Simulation summary

Q: What does r2SCAN molecular dynamics give for the recoil ejection of TiCl2 from the surface of Cl-modified TiN(100) (N → 3 Cl, 2.8 per nm²), initially bare (Ti at z_top − 2.69 Å (z_top = highest atom), TiCl2 kicked as one unit along the outward normal with its shared ligands, bonded to the surface via 3 Ti-N and 5 Cl-Ti, A = 0.71 nm², T = 0 K, 11.29 eV recoil, single trajectory)?
A: The atomic-sphere magnetic moment of the TiCl2 group at t = 13.69 fs is 0.00 Bohr magnetons, the atomic-sphere magnetic moment of the TiCl2 group at t = 27.9 fs is 1.10 Bohr magnetons, the atomic-sphere magnetic moment of the TiCl2 group at t = 43.75 fs is 1.30 Bohr magnetons, the atomic-sphere magnetic moment of the TiCl2 group at t = 60.03 fs is 1.39 Bohr magnetons, the atomic-sphere magnetic moment of the TiCl2 group at t = 84.21 fs is 1.28 Bohr magnetons and the atomic-sphere magnetic moment of the TiCl2 group at t = 108.21 fs is 1.21 Bohr magnetons.